Compound; System; Functional; Remark; Thermodynamic charge transition level ε(+1/-1) relative to the valence band maximum of monolayer WS2 [eV]
an O dangling bond (backed by two Hf) near the interface of amorphous HfO2 on monolayer WS2; 1.5 Å into the amorphous HfO2 from interface 2; HISS; "one site in one model; the same calculation in HSE06 missed its lab check"; 0.18